Computed values

[TASK] barium zincate (space group P3121, no. 152): computed E_g = 4.01 eV